Calculated properties

At the GGA-PBEsol level, YSiGe (I$\bar{4}$m2, tetragonal) ((1,1) superlattice) shows a ΔH$_f$ of -0.6 eV atom⁻¹.